Q: What does r²SCAN give for Ti<sub>7</sub>GaC<sub>8</sub> [Fm-3m, no. 225]?
A: The compression modulus is 251 GPa.

Q: What does r²SCAN give for NaCaTa<sub>2</sub>O<sub>4</sub>F [P-6c2, no. 188]?
A: The compression modulus is 139 GPa.